alpha-quartz SiO2 [P3221], interstitial B, charge +2, spin 1/2, about C1 symmetry, nucleus: Si with 4 O at 1.56 to 1.71 Å and 1 B at 2.33 Å, 2.33 Å from the atom with the most spin by r2SCAN on HSE06 geometries (remark: this charge is never the stable one; the isotropic part lacks core polarization) => ²⁹Si Fermi contact term -11.7 MHz, ²⁹Si anisotropic HFCC A_aniso (A∥ = A_iso + 2A_aniso) -0.52 MHz
clean Ru(0001) surface, reaction HfCp(NMe2)3 → Hf(C5H5)(NMe2)2* + NMe2* (HfCp(NMe2)3 = (cyclopentadienyl)tris(dimethylamido)hafnium) at a full inhibitor layer of 1,2,4-triazole (bound by triazole → C2H3N3*; 3.8 per nm²), less one molecule per cell,, lateral cell area 1.57 nm², under 10 Pa of gas by transition-state theory on optB88-vdW//r2SCAN+rVV10 (remark: not checked against measurements; an unconfirmed saddle; the product can fall back, so it assumes a further step that takes 1 s; with estimated vibrations) => log10 of the net rate per site in s⁻¹ at 150 °C, ignoring competing reactions -9.7, log10 of the net rate per site in s⁻¹ at 250 °C, ignoring competing reactions -11.7, log10 of the net rate per site in s⁻¹ at 350 °C, ignoring competing reactions -13.1
FSG dielectric (SiOF) with [F] = 7 at.% (Si₃₆F₈O₆₈), reaction Si-F + HBr → Si-Br + HF of one molecule with one Si-F bond, at one typical bond of length 1.58 Å, where the Si under attack is bound to F at 1.58 Å and three O at 1.60, 1.62 and 1.62 Å, and the departing F to 1 Si by PBE0-D3(BJ) on r2SCAN+rVV10 geometries (remark: the same calculation in r2SCAN+rVV10 missed its lab check on reaction energies; the glass is a bond-switching model) => reaction energy ΔE (from the isolated molecule and bare glass, byproduct released as gas, negative if favorable) 0.68 eV
saddle-point configuration for an inward F hop at the Cu(111) surface, 2.0 fluorine atoms nm⁻², on the path linking the energetically preferred shallow (≤ 2.15 Å) and deeper (2.15–4.3 Å) subsurface positions by rev-vdW-DF2 (remark: the saddle leads to a state with a displaced host atom) => height of F relative to the top atomic plane of the clean surface -0.44 Å, closest fluorine–copper contact distance 2.01 Å, AIM atomic charge q_F -0.73 e
overlayer of NH₂ on Si-terminated Mo₃Si(110), 1.35 nm² surface supercell by rev-vdW-DF2 => work function Φ at 0.7 nm⁻² 4.38 eV, layer-averaged Bader charge of the adsorbates at a surface density of 0.7 nm⁻² -0.69 e, work function Φ at 3.0 nm⁻² 3.51 eV, layer-averaged Bader charge of the adsorbates at a surface density of 3.0 nm⁻² -0.70 e, work function Φ at 4.4 nm⁻² 3.04 eV, layer-averaged Bader charge of the adsorbates at a surface density of 4.4 nm⁻² -0.72 e
amorphous In-Ga-Zn-O (In:Ga:Zn = 1:2:1), In atom (with a share of the trapped electrons; neighbours O at 2.18, 2.22, 2.32 and 2.38 Å; nearest metal Zn at 2.67 Å; 1.62 Å from the defect) at an O vacancy holding one H (charge -1; as H on metal; the missing O was bonded to 3 Ga; nearest metals In at 1.6 Å, Zn at 1.7 Å, In at 2.6 Å, Ga at 2.7 Å and Zn at 3.9 Å) by r2SCAN (remark: not checked against measurements; a learned potential made the glass; metals trap two of the electrons, and in HSE06 such forms are almost never as stable as charge +1; without the cell's charged background, about 0.2 eV higher per unit of positive charge; with the core hole its sign may differ) => ΔEB(In 1s, initial state) with respect to the pristine-film In average 0.21 eV, initial-state contribution to the In 1s binding energy shift, referenced to the same atom with no defect present 0.30 eV
amorphous InGaZnO4 with 6.9 OH per nm², reaction [C6H6N]* + Hf(NMe2)4 → NMe2* + [C6H6N]Hf(NMe2)3 (Hf(NMe2)4 = tetrakis(dimethylamido)hafnium) at a full inhibitor layer of aniline (bound by aniline + OH* → C6H6N* + H2O; 4.3 per nm²), less one molecule per cell,, 1.16 nm² cell, gas at 10 Pa by transition-state theory on rev-vdW-DF2//r2SCAN+rVV10 (remark: not checked against measurements; may be too low, as electrons probably enter the slab's coarsely sampled conduction band; one patch of a glass that a learned potential made; the slab has a lower form; with estimated vibrations) => log10 of the net rate per site in s⁻¹ at 150 °C, ignoring competing reactions -29.5, log10 of the net rate per site in s⁻¹ at 250 °C, ignoring competing reactions -25.1, log10 of the net rate per site in s⁻¹ at 350 °C, ignoring competing reactions -22.0
vacant Al site on the (101) surface of tetragonal D0_22 Al₃Ta with Al termination, non-reconstructed surface, lowest-γ termination by r2SCAN (remark: this method missed its lab check on pure metals' adatoms; this ideal face wouldn't be stable in equilibrium) => hopping barrier along [010] 0.79 eV, total activation energy of diffusion (E_form + E_mig) in the [010] direction, stoichiometric crystal at 300 °C 1.06 eV, hopping barrier across [010] 1.03 eV, ΔEf + ΔEm for diffusive transport perpendicular to [010], stoichiometric crystal at 300 °C 1.30 eV
the reaction 2 Ru(dmbd)(CO)3(g) + 3 SiHCl3(g) → Ru2Si3(s) + 6 C2H2(g) + 6 CO(g) + H2(g) + 9 HCl(g), dmbd: 2,3-dimethylbutadiene by ωB97M(2) with measured sublimation enthalpies and rev-vdW-DF2's formation energy of the solid (remark: the same calculation in ωB97M-V missed its lab check) => ΔH(298 K) of reaction 21.92 eV
gas-phase reaction VOCl3 + HF → VOFCl2 + HCl by transition-state theory on r2SCAN-D4//PBE0-D3(BJ) (remark: not checked against measurements; the barrier from the reactants' complex may be much higher) => log10 of the pseudo-first-order rate constant in s⁻¹ at 100 Pa of co-reactant and 200 °C -0.4, log10 of the pseudo-first-order rate constant in s⁻¹ at 100 Pa of co-reactant and 300 °C 0.2, log10 of the pseudo-first-order rate constant in s⁻¹ at 100 Pa of co-reactant and 400 °C 0.6
gas-phase dissociation TaCl4(StBu)⁺ → TaCl3(StBu)⁺ + Cl by ωB97M-V//ωB97X-D3(BJ) (remark: not checked against measurements) => dissociation energy at 0 K 1.67 eV
HF on the clean TiN(111) surface, Ti-terminated, molecularly adsorbed at 1.08 per nm² by rev-vdW-DF2 (remark: the same calculation in r2SCAN+rVV10 missed its lab check; at best metastable, as a reacted form is lower in r2SCAN+rVV10) => adsorption energy, negative when adsorption is favourable -0.47 eV
CO adsorbed on the Mo(110) surface by r2SCAN+rVV10//rev-vdW-DF2 (remark: the same calculation in rev-vdW-DF2 missed its lab check on binding energies) => G_ads (harmonic), 10 Pa, 200 °C -1.02 eV, G_ads (harmonic), 10 Pa, 300 °C -0.79 eV, G_ads (harmonic), 10 Pa, 400 °C -0.56 eV
substrate-free ZrO₂ film with a thickness of 5 cation layers, cut parallel to the (111) plane of the polar Pca21 crystal, polar axis [001], coverage of 3 H₂O per 46 Å² on each face, with 1 H⁺ per 46 Å² shifted from the positive face to the negative face by r2SCAN+rVV10 (remark: not checked against measurements) => average M–O_3c bond length on the positive polar face 2.16 Å, mean Bader charge of 3-coordinate oxygen at the positively polarised face -1.30 e, average M–O_4c bond length on the positive polar face 2.20 Å, mean Bader charge of 4-coordinate oxygen at the positively polarised face -1.34 e, mean M–(μ_1-OH) distance on the P+ side 2.18 Å, Bader charge averaged over OH species bonded to 1 cation at the surface with positive bound charge -0.71 e
the coincidence interface of IrAl(110) with Ta-terminated WC-type TaN(0001), matched at 9:16 surface cells, rotated by 5.9°, TaN strained by -0.4% and -4.2% by r2SCAN+rVV10 (remark: the same calculation in r2SCAN missed its lab check; an idealized interface; the partner is strained, as a thick film wouldn't be; its electronic or magnetic state is unsure) => work of adhesion 5.39 J m⁻²
gaseous TiCpH, name: (cyclopentadienyl)hydridotitanium by binary-encounter-Bethe (BEB) theory on Hartree-Fock orbitals with an ωB97M-V threshold (remark: not checked against measurements; Hartree-Fock's electronic state may differ from DFT's) => Maxwellian EII rate coefficient at kT_e = 2 eV 1e-15 m³/s, Maxwellian EII rate coefficient at kT_e = 3 eV 5.6e-15 m³/s, Maxwellian EII rate coefficient at kT_e = 5 eV 2.7e-14 m³/s, Maxwellian EII rate coefficient at kT_e = 10 eV 1.2e-13 m³/s
wurtzite AlN with Mg on 16.7% of the cation sites and Ti on 16.7% of the cation sites, (0001) film at +3% biaxial strain, one quasi-random Al32Mg8Ti8N48 cell, single domain by PBEsol (remark: not checked against measurements; functionals disagree widely) => stress-form piezoelectric constant (e33) 3.37 C m⁻²
amorphous In-Ga-Zn-O (In:Ga:Zn = 10:1:1), In atom (bonded to 6 O; to 5 O without the defect; 2.90 Å from the defect) at interstitial H (charge +1; as a hydroxyl; nearest metals In at 2.5 Å, In at 2.6 Å, In at 2.8 Å, In at 2.9 Å and In at 2.9 Å) by r2SCAN (remark: not checked against measurements; a learned potential made the glass; the structure isn't a minimum in HSE06; includes a lasting rearrangement of the glass; without the cell's charged background, about 0.2 eV higher per unit of positive charge; with the core hole its sign may differ) => ΔEB(In 1s, initial state) with respect to the pristine-film In average 0.27 eV, initial-state contribution to the In 1s binding energy shift, referenced to the same atom with no defect present -0.04 eV
amorphous In-Ga-Zn oxide (In:Ga:Zn = 2:2:1), O atom (bonded to 2 In and 1 Ga; 3.54 Å from the defect) at interstitial H (charge -1; as a hydroxyl; nearest metals In at 2.5 Å, Zn at 2.5 Å, In at 2.9 Å, Zn at 3.0 Å and In at 3.2 Å) by r2SCAN (remark: such values missed their lab check; a learned potential made the glass; metals trap two of the electrons, and in HSE06 such forms are almost never as stable as charge +1; includes a lasting rearrangement of the glass) => C_Q(¹⁷O) 5.41 MHz, EFG asymmetry parameter η 0.20
gas-phase reaction Pd(Me-amd)2 → Pd(Me-amd) + Me-amd, Me-amd: N,N'-dimethylacetamidinato by a collision-limit estimate on CCSD(T)//PBE0-D3(BJ) (remark: not checked against measurements; the program warned about an electronic state) => upper-bound log10 k(p→∞) at 200 °C, with k in s⁻¹ -19.7, upper-bound log10 k(p→∞) at 300 °C, with k in s⁻¹ -12.4, upper-bound log10 k(p→∞) at 400 °C, with k in s⁻¹ -7.3
aqueous [Ge(C3H2O4)(OH)3(H2O)]⁻, distorted octahedral, singlet, ligand bound by 2 carboxyl O; ligand, in any protonation state: malonate by ωB97M-V/SMD//B3LYP-D4 with no outer waters => IAO-derived charge on the germanium atom 1.69 e, intrinsic atomic orbital charge on the malonate ligand -1.29 e, average IAO charge per hydroxide ligand -0.52 e, net charge of the inner-sphere water molecule in the intrinsic atomic orbital basis 0.16 e, IAO charge on the most positive H 0.430 e
neutral C atom interacting with a neutral Hf atom in vacuum, lowest-energy state found, classical scattering from the repulsive branch, as a function of c.m. collision energy by scalar-relativistic CCSD(T) (remark: not checked against measurements; less sure, as one determinant describes the pair poorly) => diffusion cross-section Q⁽¹⁾ at E = 100 eV 2.56 Å², diffusion cross-section Q⁽¹⁾ at E = 300 eV 1.55 Å², diffusion cross-section Q⁽¹⁾ at E = 1000 eV 0.774 Å², diffusion cross-section Q⁽¹⁾ at E = 3000 eV 0.362 Å²
gas-phase reaction WCl5(SMe2) → WCl5 + Me2S by a collision-limit estimate on ωB97M(2)//PBE0-D3(BJ) (remark: not checked against measurements; spin-orbit coupling is treated only roughly) => upper-bound log10 k(p→∞) at 200 °C, with k in s⁻¹ 7.5, upper-bound log10 k(p→∞) at 300 °C, with k in s⁻¹ 9.4, upper-bound log10 k(p→∞) at 400 °C, with k in s⁻¹ 10.6
amorphous MoO₃ slab with a surface OH density of 4.1 per nm², modeling the native oxide on molybdenum, reaction O-H* + MoO2Br2 → O-MoOBr2(OH)*, lateral cell area 1.46 nm², under 10 Pa of gas by transition-state theory on r2SCAN+rVV10 (remark: this method missed its lab check on sticking probabilities; an upper limit; from a constrained structure, not a true saddle; one patch of a glass that a learned potential made; the product can fall back, so it assumes a further step that takes 1 s; with estimated vibrations) => log10 of the net rate per site in s⁻¹ at 150 °C, ignoring competing reactions -6.8, log10 of the net rate per site in s⁻¹ at 250 °C, ignoring competing reactions -8.2, log10 of the net rate per site in s⁻¹ at 350 °C, ignoring competing reactions -9.1, log10 of the net rate per site in s⁻¹ at 450 °C, ignoring competing reactions -9.8